Computed values

With r2SCAN, we obtain for Pr5Ru2O12 (space group #12) an elastic constant (C44) of 52.6 GPa, an elastic constant (C55) of 62.3 GPa, an elastic constant (C66) of 58.4 GPa, an elastic constant (C15) of 12.2 GPa, an elastic constant (C25) of -0.7 GPa and an elastic constant (C35) of -1.1 GPa.
With r2SCAN+rVV10, we obtain for NaClO4·2H2O (space group #2) an elastic constant (C11) of 24.8 GPa, an elastic constant (C12) of 17.1 GPa, an elastic constant (C13) of 14.0 GPa, an elastic constant (C22) of 33.0 GPa, an elastic constant (C23) of 19.8 GPa and an elastic constant (C33) of 27.5 GPa.
Calculations on NbWMo3 (space group #12) with r2SCAN yield an elastic constant (C44) of 95.9 GPa, an elastic constant (C55) of 107 GPa, an elastic constant (C66) of 98.4 GPa, an elastic constant (C15) of 18.8 GPa, an elastic constant (C25) of -2.0 GPa and an elastic constant (C35) of -20.6 GPa.
With r2SCAN, we obtain for ScZr3In (space group #63) an elastic constant (C44) of 35.8 GPa, an elastic constant (C55) of 57.8 GPa and an elastic constant (C66) of 56.8 GPa.
With r2SCAN, we obtain for Pt7GaGe2 (space group #139) an elastic constant (C11) of 274 GPa, an elastic constant (C12) of 194 GPa, an elastic constant (C13) of 186 GPa, an elastic constant (C33) of 244 GPa, an elastic constant (C44) of 57.9 GPa and an elastic constant (C66) of 103 GPa.
Calculations on Gd2Cu(SO4)2(TeO3)2 (space group P-1) with r2SCAN yield an elastic constant (C45) of 6.7 GPa, an elastic constant (C46) of -3.7 GPa and an elastic constant (C56) of 2.7 GPa.
Calculations on RhPdZn2 (space group #123) with r2SCAN yield an elastic constant (C11) of 293 GPa, an elastic constant (C12) of 99.7 GPa, an elastic constant (C13) of 148 GPa, an elastic constant (C33) of 241 GPa, an elastic constant (C44) of 99.8 GPa and an elastic constant (C66) of 56.7 GPa.
Calculations on LaVON (space group #129) with r2SCAN yield an elastic constant (C11) of 237 GPa, an elastic constant (C12) of 115 GPa, an elastic constant (C13) of 76.9 GPa, an elastic constant (C33) of 187 GPa, an elastic constant (C44) of 16.9 GPa and an elastic constant (C66) of 94.2 GPa.